formula; space group; system; method; remark; net magnetization [Bohr magnetons per atom]
NiPSiZr2; C2/m, #12; -; DFT (PBE); -; 0.00
AsCePd; P63/mmc, #194; -; HSE03; -; 0.34
LiNiO4Ru; P21, #4; -; PBE+U; -; 0.00
Ag2AlCo2GaO6; Pmm2, #25; +1.2% biaxial strain in the (001) plane; DFT (PBE); not the ground state; 0.51